First-principles data

When SrHfRu4Si4 (C2/m) (+1.6% biaxial strain in the (010) plane) is calculated with RPBE, the density of electronic states g(E) within roughly 0.2 eV on either side of the Fermi level is 0.503 states/eV per atom. When CaSb2O6 (P-31m) (on the lattice of PbSb2O6) is calculated with DFT (PBEsol), the softest optical mode frequency at q = 0 (negative if unstable) is 121.8 1/cm, the average high-frequency dielectric constant is 3.553, the directionally averaged long-wavelength refractive index is 1.885 and the Δn (ne − no) is -0.207. We ran DFT (PBE) on B4SbAs2P (P-42m) and found that its enthalpy of formation is 0.1 eV per atom. When WMoN2 (P3m1) (+1% biaxial strain in the (0001) plane) is calculated with DFT-LDA, the a-axis length is 2.853 angstrom, the c is 11.28 angstrom, the volumetric mass density is 12.86 g/cm3, the ⟨dNN⟩ is 2.145 angstrom, the shortest N–neighbor distance in the first coordination shell is 2.122 angstrom and the largest N–ligand distance in the first coordination shell is 2.224 angstrom. When YInAl2O6 (R32) is calculated with MACE-MPA-0 (machine-learned potential), the cell volume per atom is 10 A^3/atom. We ran r2SCAN meta-GGA on Zn2SSe (P-4m2) and found that its cell volume per atom is 21 A^3/atom. When Mg3ZnSeTe3 (R3m) is calculated with DFT (PBE), the volumetric mass density is 3.978 g/cm3, the ⟨dNN⟩ is 2.681 angstrom, the a-axis length is 4.449 angstrom, the c is 43.84 angstrom and the average distance from the Mg site to its 4 nearest neighbors is 2.756 angstrom. We ran GFN1-xTB (tight binding) on rock-salt InP and found that its G_VRH is 53.08 GPa, its Young's modulus (Voigt–Reuss–Hill average) is 135.5 GPa, its elastic stiffness c11 is 270.1 GPa, its elastic stiffness c12 is 16.27 GPa and its elastic stiffness c44 is 26.89 GPa. Measurements on InP (F-43m) find a shear modulus of 34 GPa. Measurements on InP (zincblende, F-43m) find a Young's modulus of 92 GPa (single crystal, 300 K, any direction within (111) plane, derived from measured elastic constants, ultrasound velocity). We ran GFN1-xTB (tight binding) on α-Si3N4 (-1.5% uniaxial strain along [0001]) (remark: doubtful) and found that its hole effective mass (harmonic mean over directions) is 2.582 m_0. We ran DFT (PBEsol) on NbZrO4 (P-4m2) and found that its density of electronic states g(E) within roughly 0.2 eV on either side of the Fermi level is 0.636 states/eV per atom. When BaNbMn4O8 (P4/m) is calculated with PBE+U, the net spin moment is 0.0 μB per atom. We ran DFT (PBEsol) on CrSi2 (I4/mmm) and found that its enthalpy of formation is -0.5 eV per atom. When CrSi2 (P6222) is measured, the formation enthalpy is -23.1 kcal/mol, or -0.334 eV/atom (298 K). We ran r2SCAN+rVV10 on Ge2BiSbSe5 (R3m) (remark: doubtful: the result may have an error that comes from the set-up or the analysis) and found that its mean first-shell distance at the Se site is 2.868 angstrom. We ran DFT-LDA on moissanite-6H (SiC) and found that its calculated lowest direct bandgap is 3.084 eV. Experimentally, SiC (3C, F-43m) has a smallest direct gap of 6.0 eV (298 K). We ran r2SCAN meta-GGA on AgPbCrF6 (P-31c) and found that its maximum atom-resolved spin moment is 2.880 μ_B. When CoCu (P3m1) (+0.75% biaxial strain in the (0001) plane) is calculated with MACE-MPA-0 (machine-learned potential), the elastic strain energy is 1.441 meV/atom and the average of the two in-plane principal stresses (tension taken as positive) is 2.647 GPa. We ran r2SCAN meta-GGA on HfP2S6 (Fdd2) (+1% biaxial strain in the (001) plane) and found that its cell volume per atom is 28 A^3/atom. When Mg2TiSiO6 (R3) (+1.2% uniaxial strain along [11-20]) is calculated with PET-OMat-S (machine-learned potential), the cell volume per atom is 10 A^3/atom. When MgCu2ZrO4 (P-6m2) is calculated with rigid-ion Morse (force field), the bulk modulus is 143 GPa. When lithium-intercalated graphite (LiC6) (-1.5% biaxial strain in the (0001) plane) is calculated with PET-OMAD-S (machine-learned potential), the softest optical mode frequency at q = 0 (negative if unstable) is 219.7 1/cm. We ran GFN1-xTB (tight binding) on InN (F-43m) (+2% uniaxial strain along [111], other dimensions held) and found that its softest optical mode frequency at q = 0 (negative if unstable) is 413.2 1/cm. When Fe6Co5Mn (Pmmm) is calculated with DFT (PBEsol), the cell volume per atom is 11 A^3/atom. When Mg3CdZn2O6 (Cm) is calculated with DFT (PBEsol), the a-axis length is 17.28 angstrom, the lattice constant b is 3.308 angstrom, the c is 5.250 angstrom, the volumetric mass density is 4.561 g/cm3, the ⟨dNN⟩ is 1.985 angstrom and the lattice angle β of the conventional cell is 90.25 deg. When Hf2Ta3C5 (R-3m) (-2% biaxial strain in the (0001) plane) is calculated with DFT (PBEsol), the density of electronic states g(E) within roughly 0.2 eV on either side of the Fermi level is 0.259 states/eV per atom, the elastic strain energy is 18.63 meV/atom and the average of the two in-plane principal stresses (tension taken as positive) is -13.40 GPa.